Computed values

Task: estimate the DFT (r2SCAN) result for NiPt12Cu3 (P4/mmm).
Answer: atomic volume 14.4 A^3/atom

Q: What does r2SCAN+rVV10 give for Ca2IrSb2 (C2/m)?
A: The R(450 nm) is 41 %, the R(550 nm) is 40 %, the R(633 nm) is 36 % and the R(650 nm) is 36 %.